Computed values

bare β-Si3N4(0001), intact adsorbed N2, coverage 0.67 per nm² / r2SCAN on r2SCAN+rVV10 geometries (remark: the surface is metastable, as it has a lower form) / shift of the vacuum level by the adsorbate (relative to the adsorbate-free surface) -0.34 eV
OH-terminated m-HfO2(001) (7.6 bridging OH nm⁻²), intact adsorbed NF3, adsorbed at an areal density of 0.95/nm² / r2SCAN on r2SCAN+rVV10 geometries (remark: at best metastable, as a reacted form is lower) / shift of the vacuum level by the adsorbate (relative to the adsorbate-free surface) -0.14 eV
(101)-oriented α-cristobalite SiO2 with a single-silanol surface concentration of 4.9 × 10¹⁴ cm⁻², adsorbed product of the step O-VO(OiPr)2* + H2O → O-VO(OH)(OiPr)* + iPrOH (earlier: VO(OiPr)3 binds at O-H and loses OiPr as iPrOH), adsorbed at an areal density of 0.61/nm² / r2SCAN on r2SCAN+rVV10 geometries (remark: the product may have lower forms) / shift of the vacuum level by the adsorbate (relative to the adsorbate-free surface) -0.25 eV
pristine surface of amorphous Al2O3, reacted HBr (split into Br (on Al) and H (on O)), adsorbed at an areal density of 0.90/nm² / r2SCAN on r2SCAN+rVV10 geometries (remark: one small patch, and a learned potential made the glass; other products may be lower) / shift of the vacuum level by the adsorbate (relative to the adsorbate-free surface) 0.22 eV
4H-SiC slab with a bare (11-20) face, reacted HBr (split into Br (on Si) and H (on C)), adsorbed at an areal density of 0.93/nm² / r2SCAN on r2SCAN+rVV10 geometries (remark: other products may be lower) / shift of the vacuum level by the adsorbate (relative to the adsorbate-free surface) 0.13 eV
pristine GaAs(110), intact adsorbed Hf(NMe2)4, adsorbed at an areal density of 0.74/nm² / r2SCAN on r2SCAN+rVV10 geometries / shift of the vacuum level by the adsorbate (relative to the adsorbate-free surface) -1.23 eV
bare InP(110), intact adsorbed O2, coverage 0.68 per nm² / r2SCAN on r2SCAN+rVV10 geometries (remark: a bond of the surface opens) / shift of the vacuum level by the adsorbate (relative to the adsorbate-free surface) 0.09 eV
hydroxylated bixbyite Y2O3(111), with 3.1 bridging OH per nm², adsorbed product of the step O-H* + ZnEt2 → O-ZnEt* + C2H6, coverage 0.52 per nm² / r2SCAN on r2SCAN+rVV10 geometries (remark: the product may have lower forms) / shift of the vacuum level by the adsorbate (relative to the adsorbate-free surface) 0.33 eV
F-terminated Si(100)-(2×1) (one F per dimer atom), reacted NF3 (split into N (on Si) and 3 × F (on Si)), adsorbed at an areal density of 0.85/nm² / r2SCAN on r2SCAN+rVV10 geometries (remark: other products may be lower) / shift of the vacuum level by the adsorbate (relative to the adsorbate-free surface) -0.08 eV